At the r²SCAN level, CuCoIrS4 (Imma, No. 74) shows a real permittivity ε′ at 633 nm of 11 and an ε″(633 nm) of 11.

According to r²SCAN, Ba2Pt4ZnSn3 (P-4m2, No. 115) has a real permittivity ε′ at 633 nm of -5.7 and an ε″(633 nm) of 15.

At the r²SCAN level, La2NiAu (P2_1/m, No. 11) shows a real permittivity ε′ at 633 nm of -4.0 and an ε″(633 nm) of 18.

According to r²SCAN, TiCu4ZnAl2 (I41/amd) has a real permittivity ε′ at 633 nm of 2.6 and an ε″(633 nm) of 23.

According to r²SCAN, Ca3Pd2Zn3 (Cmcm, No. 63) has a real permittivity ε′ at 633 nm of -9.8 and an ε″(633 nm) of 13.

According to r²SCAN, Sc5TiP6 (C2/m, No. 12) has a real permittivity ε′ at 633 nm of 9.2 and an ε″(633 nm) of 14.

At the r2SCAN+rVV10 level, BaAu2BiSb (P4/nmm, No. 129) shows a real permittivity ε′ at 633 nm of 3.8 and an ε″(633 nm) of 18.

At the r²SCAN level, CaSc2Ga6 (P6/mmm) shows a real permittivity ε′ at 633 nm of 4.5 and an ε″(633 nm) of 26.

At the r²SCAN level, Ba5LaIn6 (Immm) shows a real permittivity ε′ at 633 nm of -6.4 and an ε″(633 nm) of 17.

According to r²SCAN, LaMg4Cu (Pmma, No. 51) has a real permittivity ε′ at 633 nm of -13 and an ε″(633 nm) of 20.

At the r²SCAN level, Y3Mn2N6 (I4/mmm, No. 139) shows a real permittivity ε′ at 633 nm of 7.8 and an ε″(633 nm) of 5.5.

At the r²SCAN level, La2ZnAl3 (Fmmm) shows a real permittivity ε′ at 633 nm of 0.34 and an ε″(633 nm) of 23.

According to r²SCAN, Pd6Zn5Si (Immm, No. 71) has a real permittivity ε′ at 633 nm of -7.5 and an ε″(633 nm) of 8.0.

According to r²SCAN, La8RuAu2 (C2/m, No. 12) has a real permittivity ε′ at 633 nm of -8.2 and an ε″(633 nm) of 21.

At the r²SCAN level, SrRh2Ga2 (Fddd) shows a real permittivity ε′ at 633 nm of -2.2 and an ε″(633 nm) of 17.

According to r²SCAN, TiOsSi (Ima2, No. 46) has a real permittivity ε′ at 633 nm of 16 and an ε″(633 nm) of 27.

At the r²SCAN level, MgHfZn17 (R3m, No. 160) shows a real permittivity ε′ at 633 nm of -1.6 and an ε″(633 nm) of 36.

According to r²SCAN, Y3Pd3Cu (Imm2, No. 44) has a real permittivity ε′ at 633 nm of -2.8 and an ε″(633 nm) of 14.

At the r²SCAN level, platinum(III) oxide (Cmmm, No. 65) shows a real permittivity ε′ at 633 nm of 7.7 and an ε″(633 nm) of 15.

At the r²SCAN level, HfPd3 (Pm-3m) shows a real permittivity ε′ at 633 nm of 35 and an ε″(633 nm) of 26.

At the r²SCAN level, Ni5GeB2 (I4/mcm, No. 140) shows a real permittivity ε′ at 633 nm of -5.1 and an ε″(633 nm) of 18.

According to r²SCAN, CuCo2Se4 (C2/m, No. 12) has a real permittivity ε′ at 633 nm of 3.2 and an ε″(633 nm) of 24.

At the r²SCAN level, Hf2TaCo (P4/mmm, No. 123) shows a real permittivity ε′ at 633 nm of -6.1 and an ε″(633 nm) of 24.

According to r²SCAN, ScPd6Ag (P4/mmm, No. 123) has a real permittivity ε′ at 633 nm of 2.6 and an ε″(633 nm) of 17.